Simulation summary

Task: estimate the r2SCAN result for an O atom (bonded to 1 In, 1 Ga and 1 Zn; to 2 In, 1 Ga and 1 Zn without the defect; 2.75 Å from the defect) at an O vacancy (charge +2; the missing O was bonded to 2 In and 1 Ga; nearest metals In at 2.1 Å, In at 2.5 Å, Ga at 2.6 Å, Ga at 3.2 Å and Zn at 3.6 Å) in a-InGaZnO₄ at a low density of 5.53 g/cm³ (remark: not checked against measurements; a learned potential made the glass; includes a lasting rearrangement of the glass; without the cell's charged background, about 0.2 eV higher per unit of positive charge; with the core hole its sign may differ).
Answer: O 1s XPS binding energy shift (initial-state approximation) referenced to the mean of all O sites in the defect-free film 0.04 eV and O 1s binding energy shift without final-state effects, relative to the same atom in the absence of the defect -0.18 eV